1. HoOs2Ge2 [I4/mmm]: MACE-MPA-0 (machine-learned potential) formation energy -0.39 eV/atom
2. Li2SrNb2Se7 [I4/mmm]: GGA-PBEsol formation energy -0.88 eV/atom
3. Ge3SSeTe [P3m1]: GGA-PBEsol formation energy -0.18 eV/atom
4. PbCd3Se4 [R3m]: GGA-PBEsol formation energy -0.47 eV/atom
5. Ge5Si7 [P3m1]: r²SCAN formation energy 0.03 eV/atom
6. TaWS4 [P-6m2]: GGA-PBEsol (remark: doubtful: it includes the strain energy of another functional's geometry) formation energy -1.01 eV/atom
7. Pb6GaBi [R-3m]: PET-OMat-S (machine-learned potential) formation energy 0.07 eV/atom
8. NaLiP2Se4 [Cm]: PET-OMat-S (machine-learned potential) formation energy -0.46 eV/atom
9. HfNiSi4 [R-3m]: r²SCAN (remark: doubtful: it includes the strain energy of another functional's geometry) formation energy -0.34 eV/atom
10. CaCdZnO3 [P3m1]: GGA-PBEsol formation energy -1.74 eV/atom
11. VTi3Si4 [Pm]: WC (remark: doubtful: it includes the strain energy of another functional's geometry) formation energy -0.72 eV/atom
12. LiHf5 [P-62m]: LDA (remark: doubtful: it includes the strain energy of another functional's geometry) formation energy 0.19 eV/atom
13. In4PAsSb2 [P1]: PET-OMat-S (machine-learned potential) formation energy -0.15 eV/atom
14. SnGe2SeTe2 [P-3m1]: GGA-PBEsol formation energy -0.19 eV/atom
15. Ga4AlAs5 [I-4]: PBE+D3 formation energy -0.40 eV/atom
16. MgZnTe2 [Amm2]: rev-vdW-DF2 formation energy -0.43 eV/atom